| Compound | Space group | System | Functional | Remark | Result |
|---|---|---|---|---|---|
| anatase TiO2 | I41/amd | interstitial Ag, in the lowest form on its migration path | r2SCAN meta-GGA | not checked against measurements | relaxation volume (charge +2, Fermi level at the valence band top) 11.2 Å³; relaxation volume (charge +2, Fermi level at the conduction band bottom) 10.1 Å³ |
| monoclinic zirconium oxide | P2_1/c | pair made of Ga at the Zr position and the F interstitial, ground-state configuration in each charge state | DD-r2SCAN | not checked against measurements | relaxation volume (charge 0) 5.3 Å³; slope of the formation energy with tensile biaxial strain in the (001) plane (charge 0) 181 meV/%; slope of the formation energy with tensile strain under uniaxial stress along [100] (charge 0) -30 meV/% |
| cubic gallium(III) phosphide | - | pair made of Te at the P position and a Ga vacancy, ground-state configuration in each charge state | HSE06 hybrid DFT | not checked against measurements | relaxation volume (charge -1, Fermi level at the valence band top) 1.0 Å³; relaxation volume (charge -1, Fermi level at the conduction band bottom) 4.2 Å³; slope of the formation energy with tensile biaxial strain in the (001) plane (charge -1, Fermi level at the valence band top, minimum over orientations) -7 meV/%; slope of the formation energy with tensile biaxial strain in the (001) plane (charge -1, Fermi level at the valence band top, maximum over orientations) -5 meV/%; slope of the formation energy with tensile strain under uniaxial stress along [110] (charge -1, Fermi level at the valence band top, minimum over orientations) -34 meV/%; slope of the formation energy with tensile strain under uniaxial stress along [110] (charge -1, Fermi level at the valence band top, maximum over orientations) 27 meV/% |
| corundum (aluminium oxide) | - | pair made of Ca at the Al position and Ca at the Al position, ground-state configuration in each charge state | r2SCAN meta-GGA | not checked against measurements | relaxation volume (charge 0) 25.0 Å³; slope of the formation energy with tensile biaxial strain in the (001) plane (charge 0) -763 meV/%; slope of the formation energy with tensile strain under uniaxial stress along [100] (charge 0, minimum over orientations) -332 meV/%; slope of the formation energy with tensile strain under uniaxial stress along [100] (charge 0, maximum over orientations) -217 meV/% |
| ordered Hf0.5Zr0.5O2 | Pc | pair made of Al at the Zr position and F at the O position, ordered phase of the alloy, minimum-energy defect configuration at each q | DD-r2SCAN | not checked against measurements | relaxation volume (charge 0) -2.3 Å³; slope of the formation energy with tensile biaxial strain in the (001) plane (charge 0) 47 meV/%; slope of the formation energy with tensile strain under uniaxial stress along [100] (charge 0) -24 meV/% |
| bixbyite indium sesquioxide | - | pair made of Sn at the In position and an O interstitial, ground-state configuration in each charge state | r2SCAN meta-GGA | not checked against measurements | relaxation volume (charge -1, Fermi level at the valence band top) 5.5 Å³; relaxation volume (charge -1, Fermi level at the conduction band bottom) 0.1 Å³; slope of the formation energy with tensile biaxial strain in the (001) plane (charge -1, Fermi level at the valence band top, minimum over orientations) -64 meV/%; slope of the formation energy with tensile biaxial strain in the (001) plane (charge -1, Fermi level at the valence band top, maximum over orientations) -53 meV/%; slope of the formation energy with tensile strain under uniaxial stress along [110] (charge -1, Fermi level at the valence band top, minimum over orientations) -53 meV/%; slope of the formation energy with tensile strain under uniaxial stress along [110] (charge -1, Fermi level at the valence band top, maximum over orientations) 17 meV/% |
| 4H-silicon carbide | - | pair made of B at the Si position and C on the Si site, ground-state configuration in each charge state | HSE06 hybrid DFT | the pair may not be bound; not checked against measurements | relaxation volume (charge -1, Fermi level at the valence band top) -16.1 Å³; relaxation volume (charge -1, Fermi level at the conduction band bottom) -16.5 Å³; slope of the formation energy with tensile biaxial strain in the (001) plane (charge -1, Fermi level at the valence band top) 461 meV/%; slope of the formation energy with tensile strain under uniaxial stress along [100] (charge -1, Fermi level at the valence band top, minimum over orientations) 181 meV/%; slope of the formation energy with tensile strain under uniaxial stress along [100] (charge -1, Fermi level at the valence band top, maximum over orientations) 185 meV/% |
| w-aluminum nitride | - | pair made of Be at the Al position and Li at the Al position, ground-state configuration in each charge state | DD-r2SCAN | not checked against measurements | relaxation volume (charge -1, Fermi level at the valence band top) 0.1 Å³; relaxation volume (charge -1, Fermi level at the conduction band bottom) -6.9 Å³; slope of the formation energy with tensile biaxial strain in the (001) plane (charge -1, Fermi level at the valence band top) -144 meV/%; slope of the formation energy with tensile strain under uniaxial stress along [100] (charge -1, Fermi level at the valence band top, minimum over orientations) -66 meV/%; slope of the formation energy with tensile strain under uniaxial stress along [100] (charge -1, Fermi level at the valence band top, maximum over orientations) -43 meV/% |
| quartz (silicon dioxide) | P3_221 | pair made of C at the Si position and the Na interstitial, ground-state configuration in each charge state | HSE06 hybrid DFT | not checked against measurements | relaxation volume (charge 0) 6.9 Å³ |
| zinc blende indium(III) phosphide | - | pair made of Cd at the In position and a P vacancy, ground-state configuration in each charge state | DD-r2SCAN | - | relaxation volume (charge 0) -10.9 Å³; slope of the formation energy with tensile biaxial strain in the (001) plane (charge 0, minimum over orientations) 24 meV/%; slope of the formation energy with tensile biaxial strain in the (001) plane (charge 0, maximum over orientations) 85 meV/%; slope of the formation energy with tensile strain under uniaxial stress along [110] (charge 0, minimum over orientations) 6 meV/%; slope of the formation energy with tensile strain under uniaxial stress along [110] (charge 0, maximum over orientations) 78 meV/% |
| monoclinic hafnium dioxide | P2_1/c | pair made of F at the O position and Y at the Hf position, ground-state configuration in each charge state | DD-r2SCAN | not checked against measurements | relaxation volume (charge -1, Fermi level at the valence band top) 10.5 Å³; relaxation volume (charge -1, Fermi level at the conduction band bottom) 9.2 Å³ |
| alpha-gallium(III) nitride | - | pair made of As at the N position and Fe at the Ga position, ground-state configuration in each charge state | DD-r2SCAN | not checked against measurements | relaxation volume (charge -1, Fermi level at the valence band top) 18.6 Å³; relaxation volume (charge -1, Fermi level at the conduction band bottom) 12.6 Å³; slope of the formation energy with tensile biaxial strain in the (001) plane (charge -1, Fermi level at the valence band top) -365 meV/%; slope of the formation energy with tensile strain under uniaxial stress along [100] (charge -1, Fermi level at the valence band top, minimum over orientations) -131 meV/%; slope of the formation energy with tensile strain under uniaxial stress along [100] (charge -1, Fermi level at the valence band top, maximum over orientations) -119 meV/% |
| rutile stannic oxide | P4_2/mnm | Co interstitial, in the lowest-energy configuration along its migration path | r2SCAN meta-GGA | not checked against measurements | relaxation volume (charge +3, Fermi level at the valence band top) 6.7 Å³; relaxation volume (charge +3, Fermi level at the conduction band bottom) 32.4 Å³ |
| cubic titanium monocarbide (TiC) | Fm-3m | N interstitial, energetically preferred kick-out site, N on the C site with the C atom pushed off-lattice, N coordinated by 6 Ti | r2SCAN meta-GGA | rough, from a coarse k-mesh | relaxation volume 5.3 Å³ |
| orthorhombic dinickel silicide (Ni2Si) | Pnma | P on Si's site near Si on Ni's site, replacing one 4c Ni atom whose nearest neighbor is Si at 2.32 Å | r2SCAN meta-GGA | - | relaxation volume (192-site supercell) 3.8 Å³; distance from the defect atom to the nearest Ni atom 2.15 Å; Bader charge of the P defect atom -0.33 e |
| zinc blende ZnS | F-43m | pair made of Na at the Zn position and the H interstitial, ground-state configuration in each charge state | DD-r2SCAN | the pair may not be bound; not checked against measurements | relaxation volume (charge -2, Fermi level at the valence band top) 16.1 Å³; relaxation volume (charge -2, Fermi level at the conduction band bottom) -3.7 Å³; slope of the formation energy with tensile biaxial strain in the (001) plane (charge -2, Fermi level at the valence band top, minimum over orientations) -65 meV/%; slope of the formation energy with tensile biaxial strain in the (001) plane (charge -2, Fermi level at the valence band top, maximum over orientations) -63 meV/%; slope of the formation energy with tensile strain under uniaxial stress along [110] (charge -2, Fermi level at the valence band top, minimum over orientations) -40 meV/%; slope of the formation energy with tensile strain under uniaxial stress along [110] (charge -2, Fermi level at the valence band top, maximum over orientations) -26 meV/% |